Calculated properties

When a Zn atom (neighbours O at 1.92, 1.97, 2.10 and 2.38 Å; H at 1.78 Å; nearest metal Zn at 2.72 Å; 1.78 Å from the defect) at interstitial H (charge 0; as H on metal; nearest metals Zn at 1.8 Å, Ga at 2.6 Å, Zn at 2.8 Å, In at 2.8 Å and In at 3.1 Å) in amorphous In-Ga-Zn-O (In:Ga:Zn = 4:2:3) is calculated with HSE06 on r2SCAN geometries (remark: a learned potential made the glass; the structure isn't a minimum in HSE06; the isotropic part lacks core polarization; this form is never the stable one in HSE06), the isotropic HFCC of ⁶⁷Zn is 19.8 MHz, the ⁶⁷Zn hyperfine coupling A_xx (smallest-magnitude principal value) is 7.9 MHz, the zinc-67 principal hyperfine parameter A of intermediate magnitude is 16.0 MHz and the ⁶⁷Zn hyperfine tensor eigenvalue of greatest magnitude is 35.5 MHz.
We ran r2SCAN on bulk GaN (P63mc) in which germanium occupies 6.25% of the gallium positions (impurity density 2.7×10²¹ cm⁻³) (neutral dopants on a regular lattice, r2SCAN cell of the dopant-free crystal, SOC off) (remark: not checked against measurements) and found that its theoretical undoped band-gap energy E_g0 is 2.327 eV.
When the reaction O-MoCl4* + H2S → O-MoCl3(SH)* + HCl (co-reactant's ligand exchange; following O-H* + MoCl5 → O-MoCl4* + HCl; the grafted Mo is bonded to one O of the surface) on alpha-cristobalite SiO₂ (101) surface, single silanol coverage 4.9 /nm² (1.63 nm² slab cell) is calculated with transition-state theory on HSE06-D3(BJ)//r2SCAN+rVV10 with a ωB97M-V cluster correction (remark: r2SCAN+rVV10 missed its lab check on barriers; the products lie above the transition state), the log10 of the rate coefficient in s⁻¹ for crossing the barrier out of the adsorbed state at 300 °C is 6.6 and the log10 of the rate coefficient in s⁻¹ for crossing the barrier out of the adsorbed state at 400 °C is 7.5.
We ran r2SCAN+rVV10//rev-vdW-DF2 on adsorbed NH + adsorbed O → adsorbed OH + adsorbed N over Mo(111) (remark: the same calculation in rev-vdW-DF2 missed its lab check) and found that its activation barrier with respect to the separately adsorbed reactants is 0.61 eV.
When the band of the scissor of SiH2 bonded to Cl and Ge (one mode per cell) at the reacting site after the step SiH2Cl2(g) → SiH2Cl* + Cl* (at the two atoms of one dimer (bare Si and bare Ge)) on (001) face of silicon (2×1 structure, rest of the surface covered with H) (lateral cell size 2.4 nm²) is calculated with r2SCAN+rVV10 (remark: not checked against measurements; this method's intensities are noisy on Si and Ge, and weak ones by twofold or more; the product may have lower forms), the infrared band strength per cell for out-of-plane polarisation is 1.4 km/mol.
When a two-atom system of uncharged Ga and Ru in free space (lowest electronic state found, unrestricted calculation) is calculated with scalar-relativistic LDA (remark: unlike r2SCAN's), the N_α − N_β at R = 0.45 Å is 1.
When the gas-phase reaction [GaMe2(OAc)]2 → 2 GaMe2(OAc) is calculated with a collision-limit estimate on ωB97M-V//PBE0-D3(BJ) (remark: not checked against measurements), the log10(k∞,max/s⁻¹) at 200 °C is 10.7 and the log10(k∞,max/s⁻¹) at 300 °C is 12.3.
When an O atom (bonded to 2 Ga and 1 Zn; to 2 In, 1 Ga and 1 Zn without the defect; 3.60 Å from the defect) at an O vacancy holding one H (charge -1; as H on metal; the missing O was bonded to 2 In and 1 Ga; nearest metals In at 1.9 Å, Ga at 2.1 Å, In at 2.3 Å, Zn at 2.7 Å and Zn at 3.2 Å) in amorphous In-Ga-Zn oxide (In:Ga:Zn = 2:1:1) is calculated with LAK on r2SCAN geometries (remark: such values missed their lab check; a learned potential made the glass; it may ionize in a larger cell; metals trap two of the electrons, and in HSE06 such forms are almost never as stable as charge +1; the sign means little, as η is near 1), the nuclear quadrupole coupling constant C_Q of ¹⁷O is 3.67 MHz.
When the reaction HfCl4 → HfCl3* + Cl* at a full inhibitor layer of aniline (bound by aniline → C6H6N* + H*; 2.7 per nm²), less one molecule per cell, on bare NiSi(010), in the setting Pnma, whose b is the shortest axis (1.13 nm² cell, gas at 10 Pa) is calculated with transition-state theory on optB88-vdW//r2SCAN+rVV10 (remark: not checked against measurements; other bonds change too; the product can fall back, so it assumes a further step that takes 1 s; the slab has a lower form; with estimated vibrations), the log₁₀ of the net reaction rate per surface site (s⁻¹) at 150 °C, side reactions ignored is -3.5, the log₁₀ of the net reaction rate per surface site (s⁻¹) at 250 °C, side reactions ignored is -4.1 and the log₁₀ of the net reaction rate per surface site (s⁻¹) at 350 °C, side reactions ignored is -5.5.
We ran ωB97M(2)//PBE0-D3(BJ) on the gas-phase reaction SnMe3(OSiMe3) → SnMe3 + OSiMe3 (remark: not checked against measurements) and found that its reaction enthalpy for bond cleavage at 298 K is 430.8 kJ mol⁻¹.
We ran rev-vdW-DF2 on r2SCAN+rVV10 geometries on one Cr atom on free-standing pristine monolayer h-BN, at 6% biaxial tension (remark: the same calculation in r2SCAN+rVV10 missed its lab check) and found that its binding energy at the global-minimum site with respect to the free atom, positive if bound is 0.33 eV and its transition-state energy for penetration relative to the free atom is 3.32 eV.
We ran HSE06 on nickel-doped HfO₂ in the polar Pca2_1 phase, Ni on 3.12% of cation sites with compensating V_O on 1.56% of O sites (fully relaxed Hf₃₁NiO₆₃ supercell, one special quasi-random structure) (remark: not checked against measurements) and found that its theoretical bandgap (counting any defect levels) is 4.64 eV.
We ran r2SCAN+rVV10 on a surface O atom (bonded to H and Al, and to Hf of the adsorbate; donating an H bond to Cl; 0.6 Å below the adsorbate-free surface's top heavy atom) beside intact adsorbed HfCp2Cl2 on amorphous Al2O3 with 7.2 OH per nm² (coverage 0.90 per nm²) (remark: one small patch, and a learned potential made the glass; the surface is metastable, as it has a lower form) and found that its oxygen–hydrogen bond length is 0.97 Å, its oxygen–aluminum bond length is 1.86 Å, its O(surface)-Hf(adsorbate) bond distance is 2.14 Å and its H-to-acceptor separation in the H bond donated to chlorine is 2.16 Å.
When [Ga(C₃H₄N₂)(OH)(H₂O)₄]²⁺(aq) (octahedral, singlet, ligand bound by 1 ring N, protonated at ring N; ligand, in any protonation state: pyrazole) is calculated with B3LYP-D4/C-PCM with 12 explicit outer waters, the mean Ga–N_ring bond distance is 2.050 Å, the average Ga–O(hydroxide) bond length is 1.906 Å, the mean bond length ⟨Ga–O_w⟩ is 2.045 Å, the count of donated hydrogen bonds to outer-sphere water is 10 and the hydrogen-bond number N_HB (donor: outer waters, acceptor: solute) is 4.
When CH₃OH* → CH₂OH* + H* on Rh(111) precovered with 6.0 Cl/nm² (simulation cell of 1.01 nm² in the surface plane) is calculated with optB88-vdW//rev-vdW-DF2 (remark: the same calculation in rev-vdW-DF2 missed its lab check on clean surfaces' barriers), the activation energy from the adsorbed reactant is 0.91 eV, the reverse barrier referenced to the products adsorbed separately is 0.65 eV and the E_TS(covered) − E_TS(clean), both relative to the gas phase is -0.03 eV.
We ran RPBE + a Boltzmann size-effect model on half-Heusler MgNiBi in F-43m (averaged over orientations, single crystal with fully diffuse surfaces) (remark: not checked against measurements; its bulk resistivity comes from a calculation that missed its lab check) and found that its resistivity of a 5 nm wide square wire at 295 K is 35.7 micro-ohm cm, its resistivity of a 10 nm wide square wire at 295 K is 23.4 micro-ohm cm, its resistivity of a 20 nm wide square wire at 295 K is 17.2 micro-ohm cm and its resistivity of a 50 nm wide square wire at 295 K is 13.5 micro-ohm cm.
When the reaction RuO4 → RuO3* + O* on Ru(0001) (clean surface) (supercell area 1.01 nm², p_gas = 10 Pa) is calculated with transition-state theory on rev-vdW-DF2//r2SCAN+rVV10 (remark: this method missed its lab check on sticking probabilities; a higher saddle may lie on the way; a lower, reacted state exists; its electronic state is in doubt; other bonds change too; the path was followed in a higher electronic state), the log10 of the rate constant of the reverse reaction in s⁻¹ at 250 °C is 9.7.
When the reaction Al(Cp)* → Al* + (Cp)* on Al-terminated Al3Ta(110) is calculated with rev-vdW-DF2, the r(Al···C) of the scissile bond in the transition structure is 2.34 Å, the ν_imag of the transition state (magnitude, slab frozen) is 40 cm⁻¹, the total net Bader charge of the adsorbed species in the TS geometry is -0.54 e and the ΔE_ZPE‡ for the forward reaction is -0.03 eV.
When an In atom (bonded to 6 O at 2.05 to 2.63 Å) in amorphous In-Ga-Zn oxide (In:Ga:Zn = 2:1:2) (defect-free, quenched sample 3) is calculated with r2SCAN with semicore states (remark: such values missed their lab check, which had only other elements; a learned potential made the glass), the ¹¹⁵In quadrupole coupling C_Q (eQV_zz/h) is -293 MHz.
When the gas-phase reaction Pb(NMe2)4 → Pb(NMe2)3 + NMe2 is calculated with a collision-limit estimate on ωB97M(2)//PBE0-D3(BJ) (remark: not checked against measurements), the log10(k∞,max/s⁻¹) at 200 °C is 8.5, the log10(k∞,max/s⁻¹) at 300 °C is 10.7 and the log10(k∞,max/s⁻¹) at 400 °C is 12.3.
When an F atom (bonded to Si of the surface) of reacted BF3 (split into BF2 (on Co) and F (on Si)) on bare CoSi2(111), ending in a Si-Co-Si trilayer (coverage 0.91 per nm²) is calculated with r2SCAN on r2SCAN+rVV10 geometries (remark: other products may be lower), the ground-state QTAIM charge of F is -0.85 e, the atoms-in-molecules (AIM) charge on F with the core vacancy present and its charge counted is -0.08 e and the increase in the adsorbate's Bader electron population with the core hole (an overestimate of the charge transfer) is 0.25.
When interstitial B in 4H-SiC in P63mc (4H polytype, charge +3, C3v symmetry, local vibrational mode: the 2nd highest of 2, 2-fold degenerate, in a phonon gap) is calculated with r2SCAN (remark: its lab check passed, but had no case like this), the mode frequency (harmonic) is 646 cm⁻¹, the harmonic vibrational frequency ω calculated with the smaller number of displacements used for comparing DFT functionals is 649 cm⁻¹ and the harmonic LVM frequency for ¹⁰B instead of ¹¹B at the defect B site is 654 cm⁻¹.
When an O atom (bonded to 3 In and 1 Ga; 3.04 Å from the defect) (the higher in coupling of 2 such) at an O vacancy holding one H (charge +1; as H on metal; the missing O was bonded to 2 Ga and 1 Zn; nearest metals Ga at 1.8 Å, Ga at 2.1 Å, Zn at 2.7 Å, In at 3.6 Å and In at 3.9 Å) in InGaZnO₄ in a low-density amorphous state at 5.24 g/cm³ is calculated with LAK on r2SCAN geometries (remark: such values missed their lab check; a learned potential made the glass), the nuclear quadrupole coupling constant C_Q of ¹⁷O is 2.42 MHz.
When SiHCH₃(a) → CH₃(a) + SiH(a) at the Si-terminated WSi₂(112) surface, tetragonal polymorph is calculated with optB88-vdW//rev-vdW-DF2 (remark: the same calculation in rev-vdW-DF2 missed its lab check; the surface itself rearranges), the activation energy from the adsorbed reactant is 1.17 eV.
When TiO₂:Al (rutile, 2 Al_Ti + 1 V_O in 16 f.u.) (most stable configuration found, (101)-oriented film, +1% in-plane biaxial strain, P1 symmetry, axes of the ideal rutile cell) is calculated with PBEsol (remark: not checked against measurements; the rutile cell can't hold a distortion that may lower it; for one orientation of the dopants; the cell is polar, so this may be a frozen ferroelectric's response; undoped rutile TiO2 comes out much too soft; includes local shifts around the defects), the P_ionic from formal oxidation states is 10.9 μC cm⁻².
We ran r2SCAN on heavily H-doped ZnO (P6₃mc) at a doping level of 8.8×10²⁰ cm⁻³ (2.08% of O replaced) (periodic doping, neutral charge state, lattice vectors held at pristine r2SCAN values, 3m symmetry at the dopant, SOC off) (remark: not checked against measurements; another form is close in energy, and other methods may prefer it) and found that its no. of mobile electrons per dopant atom is 1.
When ZrO₂ (polar orthorhombic, No. 29) doped with Y and Ta on 6.25% and 6.25% of the cation sites respectively ((001) film, biaxial strain ε = +2%, one Zr₂₈Y₂Ta₂O₆₄ quasirandom cell, lowest-lying unconstrained +P to −P path found, 32 f.u.) is calculated with PBEsol (remark: not checked against measurements; the path passes a structure below both polar states; its saddle is one of uniform reversal), the ΔE_sw (switching barrier) is 10.8 meV per formula unit.
When interstitial Fe in Cu2O in Pn-3m is calculated with HSE06 (remark: a lower state may be missing; the guest may have taken a host atom's site; this method missed its lab check on levels), the ZPL (e⁻ capture at q = +2) is 1.50 eV, the relaxation energy for electron capture in charge state +2 is 0.18 eV, the average phonon energy ⟨ħω⟩ for electron trapping at a defect of charge +2 is 38 meV, the classical electron capture barrier ΔE_b (initial charge +2) is 2.40 eV, the emission peak energy for radiative electron capture in charge state +2 is 1.32 eV and the emission FWHM at 300 K for electron capture in charge state +2 is 0.25 eV.
We ran HSE06 on a Fe-on-Ti substitution in anatase TiO₂ (charge -2, spin 2, about D2d symmetry, nucleus: O with 2 Ti at 1.83 to 1.91 Å and 1 Fe at 2.04 Å, 2.04 Å from the atom with the most spin, mean of 4 alike) and found that its p contribution to the site's PAW-sphere spin magnetisation is 0.025 electrons.
When In single atom on free-standing 1L h-BN with a four-atom vacancy cluster (one N plus three neighbours) terminated by 6 H, one per rim atom is calculated with rev-vdW-DF2 on r2SCAN+rVV10 geometries (remark: not checked against measurements), the through-plane migration barrier across the sheet from the landing site is 1.66 eV.
We ran ωB97X-D3(BJ) on gaseous VI2 (name: vanadium diiodide) and found that its distance from central V to ligand I is 2.541 Å and its I–V–I angle is 180 °.
We ran ωB97M-V/C-PCM//B3LYP-D4 on the cleavage by aqueous OH⁻ of the Si–N bond in the hydrogen-rich nitride or polysilazane cluster model SiH₂(NH₂)-NHSiH₃ (3 extra explicit H2O, [etchant] = 1 M, associative pathway) (remark: this method missed its lab check) and found that its Gibbs free energy of the reactant complex relative to the separated reactants at 25 °C is 36.4 kJ mol⁻¹, its Gibbs free energy difference ΔG at 25 °C of transition state 1 (Si-O formation accompanied by H transfer) with respect to the sum of the isolated reactants is 47.1 kJ mol⁻¹, its relative Gibbs energy of the intermediate adduct (25 °C, separated reactants taken as zero) is 9.4 kJ mol⁻¹, its free energy at 25 °C of the transition state TS2 for Si–N cleavage with 2-fold H transfer relative to the reactants at infinite separation is 46.3 kJ mol⁻¹ and its relative free energy of the product complex (PC) at 25 °C, with the sum of the isolated reactants set to zero is -24.7 kJ mol⁻¹.